DFT-PBEsol run on Zr6MoRh (space group I4/mmm), (100) surface, 11.6 Å film finished: electron work function = 4.0 eV
DFT-r2SCAN run on LiNb4O6 (space group No. 47), neutral point defect Li_Nb (site 3 of 3), 33-atom cell finished: mean radial shift ⟨Δr⟩ of the defect's first neighbours (negative if inward) = 0.117 Å, greatest distance moved by any host atom = 0.201 Å
vdW-DF3-opt1 run on Sc4PdNi2Cu (space group R-3m), Zn substituting for Pd, 1 in 4 (remark: doubtful: it includes the strain energy of another functional's geometry) finished: substitution energy = 1.1 eV
BEEF-vdW run on MgPtIn, thin (100)-oriented layer, about 14 Å thick, with Ga for the outermost In finished: electron work function = 4.1 eV